Calculated properties

Calculations on sulfur grain-boundary diffusion along the CSL Σ5 (310)[001] symmetric tilt boundary in face-centred cubic copper with r2SCAN (remark: this method missed its lab check) yield a diffusion barrier of the S_CuV_Cu pair along [001] of 0.58 eV, a diffusion barrier of the S_CuV_Cu pair along [1-30] of 0.72 eV, a migration energy of the S interstitial or interstitialcy along [001] of 0.36 eV and a migration energy of the S interstitial or interstitialcy along [1-30] of 0.98 eV.